Simulation summary

r2SCAN predicts that Mg on Ba's site in rhombohedral BaTiO3 (space group R3m) has a nearest-neighbour Mg–O distance, charge state +2 of 2.04 Å, a magnesium displacement from the lattice site in the +2 charge state of 0.81 Å, a nearest-neighbour Mg–O distance, charge state 0 of 2.06 Å and a magnesium displacement from the lattice site in the 0 charge state of 1.02 Å.